First-principles data

Calculations on the elementary step CH3C(O)CHCHCHCH* + O* → CH2C(O)CHCHCHCH* + OH* on Rh(111) with rev-vdW-DF2 (remark: this method missed its lab check; the barrier may be too low, as DFT didn't follow the whole path) yield an activation barrier from the separately adsorbed reactants of 1.07 eV.
Calculations on the elementary step CH2CH* + O* → C2H2* + OH* on Ru(10-15) with rev-vdW-DF2 (remark: this method missed its lab check) yield an activation barrier from the separately adsorbed reactants of 1.35 eV.
With r2SCAN+rVV10//rev-vdW-DF2, we obtain for the reaction MoCp2Cl2* + H* → MoCp2Cl* + HCl* on Mo(110) (remark: the same calculation in rev-vdW-DF2 missed its lab check; the barrier may be far too high, as the path may not begin at the reactant's lowest pose; probably too high; only an estimate, as no saddle converged) an activation barrier from the separately adsorbed reactants of 3.20 eV.
Calculations on the reaction Ir(MeCp)(cod)* + O* → Ir(cod)* + cyclo[C(CH3)(O)CHCHCHCH]* on Ir(211) (cod: 1,5-cyclooctadiene) with rev-vdW-DF2 (remark: this method missed its lab check; the saddle is only one stage's, and another may be higher; a much lower path may exist; DFT didn't follow the whole path) yield an activation barrier from the separately adsorbed reactants of 2.82 eV.
With rev-vdW-DF2, we obtain for the reaction Cu(acac)2* + H* → Cu(acac)* + Hacac* on Al-terminated θ-CuAl2(001) (Hacac: acetylacetone (enol), acac: acetylacetonate) (remark: this method missed its lab check; a bond is so stretched that an adsorbate may be little more than its pieces; the barrier may be far too high, as the path may not begin at the reactant's lowest pose) an activation barrier from the separately adsorbed reactants of 2.09 eV.